First-principles data

We ran HSE06-D3(BJ)//r2SCAN+rVV10 on the reaction O-H* + (O)2Hf(NMe2)2* → (O)3Hf(NMe2)* + HNMe2 (later ligand exchange; following O-H* + Hf(NMe2)4 → O-Hf(NMe2)3* + HNMe2 and then O-H* + O-Hf(NMe2)3* → (O)2Hf(NMe2)2* + HNMe2; the grafted Hf is bonded to four O of the surface) on hydroxylated monoclinic HfO2(-111), with 2.3 terminal OH and 2.3 bridging OH per nm² (1.31 nm² cell) (remark: not checked against measurements; may be largely strain; the initial surface has a lower form) and found that its net reaction energy to the desorbed, separated products is 1.92 eV and its reaction energy ΔE before by-product desorption, products adsorbed is 0.16 eV.
When the reaction Hf(MeCp)2Me(OMe) → C14H19HfO* + H* (by C-H scission; Hf(MeCp)2Me(OMe) = methoxo(methyl)bis(methylcyclopentadienyl)hafnium) at a full inhibitor layer of butanethiol (bound by BuSH → C4H9S* + ½ H2; 5.7 per nm²), less one molecule per cell, on bare ruthenium(0001) (1.57 nm² periodic slab model) is calculated with r2SCAN+rVV10 (remark: not checked against measurements), the final-state energy with products adsorbed, relative to reactants at infinite separation is 0.66 eV.
When the reaction Al-N + HCl → Al-Cl + H-N of one molecule with one Al-N bond in AlN in non-crystalline form (one typical site: 1.92 Å bond, attacked Al with 4 N neighbors, leaving N with 4 Al neighbors, angles to the bond 102°, 106° and 124°) is calculated with rev-vdW-DF2 on r2SCAN+rVV10 geometries (remark: the same calculation in r2SCAN+rVV10 missed its lab check on reaction energies; a learned potential made the glass; other bonds change too; the search is unsure in glasses with a metal; the molecule falls apart with no barrier), the ΔE_rxn (vs. free molecule + empty glass, negative = favourable) is 2.52 eV.
When the reaction SnCl2(g) → SnCl2* (addition to dangling bonds; the Sn atom bridges the two sites) at the two atoms of one dimer (bare Si and bare Si) on otherwise hydrogen-terminated Si(001)-2×1 surface (computational cell spanning 2.36 nm^2) is calculated with HSE06-D3(BJ)//r2SCAN+rVV10 with a ωB97M-V cluster correction (remark: not checked against measurements), the ΔE from reactants at infinite separation to product is -1.40 eV.
We ran r2SCAN+rVV10//rev-vdW-DF2 on the reaction Ti(CH3CH(CH3)O)4* → Ti(CH3CH(CH3)O)3(CH3C(CH3)O)* + H* on Al-terminated γ-TiAl(110) (remark: this method puts whole depositions too far uphill; the slab's lower magnetic state isn't used) and found that its surface reaction energy ΔE, each adsorbate in its own cell is 0.29 eV.
When the dissociation of adsorbed CH2CNCH into adsorbed CH2CNC and H on Ir(111) is calculated with optB88-vdW//rev-vdW-DF2 (remark: not checked against measurements), the surface reaction energy ΔE, each adsorbate in its own cell is 0.27 eV.
When the reaction Rh(cyclo[CCH2CH2CHCHCH2CH2CH])(Cp)* → Rh(Cp)* + cyclo[CCH2CH2CHCHCH2CH2CH]* on Rh(211) is calculated with RPBE//rev-vdW-DF2 (remark: this method puts whole depositions too far uphill), the surface reaction energy ΔE, each adsorbate in its own cell is -0.41 eV.
We ran ωB97M-V//r2SCAN+rVV10 on the reaction [CHO2]* + Mo(CO)6 → [CHO2]Mo(CO)5* + CO at a full inhibitor layer of HCOOH (bound by HCOOH + OH* → CHO2* + H2O; 4.1 per nm²) on OH-terminated amorphous SiO2 (4.1 OH nm⁻²) (1.45 nm² periodic slab model) (remark: not checked against measurements; one patch of a glass that a learned potential made; the slab has a lower form) and found that its final-state energy with products adsorbed, relative to reactants at infinite separation is 0.17 eV and its E(separated products) − E(separated reactants) is 0.37 eV.
We ran r2SCAN+rVV10 on the reaction Ge-H* + SiMe3(NMe2) → Ge-SiMe3* + HNMe2 (SiMe3(NMe2) = (dimethylamino)trimethylsilane) on Si0.5Ge0.5(100), with OH on each dimer's Si and H on its Ge, on alternate sides of the row (1.22 nm² periodic slab model) (remark: not checked against measurements; one random arrangement of the alloy) and found that its final-state energy with products adsorbed, relative to reactants at infinite separation is -0.81 eV, its E(separated products) − E(separated reactants) is -0.05 eV and its by-product desorption energy is 0.77 eV.
When the reaction HfCl4 → HfCl3* + Cl* at a full inhibitor layer of 1-hexene (bound by BuCHCH2 → C6H11* + ½ H2; 3.4 per nm²), less one molecule per cell, on bare tungsten(110) (1.48 nm² periodic slab model) is calculated with rev-vdW-DF2//r2SCAN+rVV10 (remark: not checked against measurements; the inhibitors move aside, over an unknown barrier), the final-state energy with products adsorbed, relative to reactants at infinite separation is -1.35 eV.
We ran rev-vdW-DF2 on the reaction Ir(Cp)* + H* → Ir* + CpH* on Si-terminated IrSi(011) (axes b < a < c) (remark: this method puts whole depositions too far uphill) and found that its surface reaction energy ΔE, each adsorbate in its own cell is 0.91 eV.
We ran RPBE//rev-vdW-DF2 on Ta(NH2)I2* → Ta(HI)(NH)I* on the N-terminated ε-TaN(10-11) surface (remark: this method puts whole depositions too far uphill) and found that its surface reaction energy ΔE, each adsorbate in its own cell is 1.27 eV.
When CH3C(CH2)CH3(ads) → CH3C(CH)CH3(ads) + H(ads) on Si-terminated TaSi2(10-12) is calculated with r2SCAN+rVV10//rev-vdW-DF2 (remark: not checked against measurements), the surface reaction energy ΔE, each adsorbate in its own cell is -0.19 eV.
We ran RPBE//rev-vdW-DF2 on the bond scission of adsorbed CH2C(C)CH2 that gives CH2CC* and CH2* on the Al-terminated (110) surface of Al3Ta (remark: not checked against measurements) and found that its surface reaction energy ΔE, each adsorbate in its own cell is 0.49 eV.
We ran optB88-vdW//rev-vdW-DF2 on SiH2I(ads) → SiHI(ads) + H(ads) on Si-terminated Mo3Si(110) (remark: not checked against measurements) and found that its surface reaction energy ΔE, each adsorbate in its own cell is 0.11 eV.
We ran r2SCAN+rVV10//rev-vdW-DF2 on the reaction Ti(N(CH3)2)2Cl2* + Si* → Ti(N(CH3)2)2Cl* + SiCl* on Si-terminated C54-TiSi2(111) (remark: this method puts whole depositions too far uphill; the surface itself rearranges) and found that its surface reaction energy ΔE, each adsorbate in its own cell is 0.57 eV.
When the reaction Co(Me-amd)2* + O* → Co(CH3NC(CH3)NCH2)(Me-amd)* + OH* on Co(0001) (Me-amd: N,N'-dimethylacetamidinate) is calculated with optB88-vdW//rev-vdW-DF2 (remark: this method puts whole depositions too far uphill), the surface reaction energy ΔE, each adsorbate in its own cell is 0.35 eV.
We ran optB88-vdW//r2SCAN+rVV10 on the reaction SiMe3(NMe2) → C5H14NSi* + H* (by C-H scission, on the surface's metal atoms; SiMe3(NMe2) = (dimethylamino)trimethylsilane) on Cu(100), with half a layer of Cl in fourfold hollows (c(2×2)) (1.01 nm² periodic slab model) (remark: not checked against measurements) and found that its final-state energy with products adsorbed, relative to reactants at infinite separation is 0.05 eV.
When the reaction CH3C(CH)NCCHN* → CH3C(CH)NC* + HCN* on Co/Si-terminated CoSi(100) is calculated with RPBE//rev-vdW-DF2 (remark: not checked against measurements), the surface reaction energy ΔE, each adsorbate in its own cell is -0.03 eV.
We ran RPBE//rev-vdW-DF2 on decomposition of adsorbed CHCCCCH to adsorbed CHCCC and adsorbed CH on the Mo(110) surface (remark: not checked against measurements) and found that its surface reaction energy ΔE, each adsorbate in its own cell is -0.75 eV.
When the reaction O-H* + butanal → O-(butanal·H)* on OH/NH-covered β-Si3N4(0001), with 6.0 OH nm⁻² and 6.0 NH nm⁻² (1.50 nm² periodic slab model) is calculated with ωB97M-V//r2SCAN+rVV10 (remark: not checked against measurements; the slab has a lower form), the final-state energy with products adsorbed, relative to reactants at infinite separation is -0.93 eV.
We ran optB88-vdW//rev-vdW-DF2 on the MoSi2(110) surface step CH2NH2(a) → CH2NH(a) + H(a) (tetragonal phase, Mo/Si-terminated) (remark: not checked against measurements) and found that its surface reaction energy ΔE, each adsorbate in its own cell is -0.32 eV.
When bond scission in Al(CH3)2ClI* forming Al(CH3)2Cl* + I* on Al-terminated θ-CuAl2(001) after preadsorption of 8.2 Cl atoms nm⁻² (periodic surface cell of 1.46 square nanometres) is calculated with rev-vdW-DF2 (remark: this method puts whole depositions too far uphill; the surface itself rearranges; the layer rearranges into a higher form than its reference, and a lower one may exist), the surface reaction energy ΔE, each adsorbate in its own cell is 0.05 eV.
We ran rev-vdW-DF2 on CH3CH(a) → CH2CH(a) + H(a) on RhAl(110)-Al/Rh (remark: not checked against measurements) and found that its surface reaction energy ΔE, each adsorbate in its own cell is -0.34 eV.
We ran optB88-vdW//rev-vdW-DF2 on the reaction SiF3CH3* → SiF2CH3* + F* on Si-terminated CoSi2(111) (remark: not checked against measurements) and found that its surface reaction energy ΔE, each adsorbate in its own cell is -0.08 eV.
When the reaction Ti(CH3)2Cp2* → Ti(cyclo[CCHCHCHCH])(CH3)2(Cp)* + H* on Si-terminated TiSi(210) (axes b < c < a) is calculated with r2SCAN+rVV10//rev-vdW-DF2 (remark: this method puts whole depositions too far uphill), the surface reaction energy ΔE, each adsorbate in its own cell is -0.49 eV.
When the reaction Si-CH3 + H2 → Si-H + CH4 of one molecule with one Si-CH3 bond in porous organosilicate glass (SiCOH) with a CH3:Si ratio of 2:3 (Si27C18O45H54 model) (for one 1.83 Å Si–C bond selected for low product energy, attacked Si coordinated by 3 O and 1 C, leaving C by 3 H and 1 Si, at 110°, 110° and 111° to the breaking bond) is calculated with PBE0-D3(BJ) on r2SCAN+rVV10 geometries (remark: the same calculation in r2SCAN+rVV10 missed its lab check on reaction energies; the glass is a bond-switching model), the energy of reaction (referenced to the free gas and pristine glass, with the byproduct desorbed to the gas phase, negative when favorable) is -0.12 eV.
We ran optB88-vdW//rev-vdW-DF2 on the reaction SiFI* → SiI* + F* on Ni/Si-terminated NiSi(010) (axes b < a < c) (remark: not checked against measurements) and found that its surface reaction energy ΔE, each adsorbate in its own cell is -0.14 eV.
When the reaction HfCp2Cl2 → Hf(C5H5)2Cl* + Cl* (HfCp2Cl2 = dichlorobis(cyclopentadienyl)hafnium) on OH-terminated amorphous TiO2 (4.1 OH nm⁻²) (1.46 nm² periodic slab model) is calculated with HSE06-D3(BJ)//r2SCAN+rVV10 (remark: not checked against measurements; one patch of a glass that a learned potential made), the ΔEr for forming the adsorbed products from the non-interacting reactants, with the surface annealed is -1.75 eV.
When the reaction HfCp2Cl2 → Hf(C5H5)2Cl* + Cl* (HfCp2Cl2 = dichlorobis(cyclopentadienyl)hafnium) on hydroxylated m-ZrO2(-111) surface (4.5 bridging OH/nm²) (1.33 nm² periodic slab model) is calculated with HSE06-D3(BJ)//r2SCAN+rVV10 (remark: not checked against measurements), the ΔEr for forming the adsorbed products from the non-interacting reactants, with the surface annealed is -2.29 eV.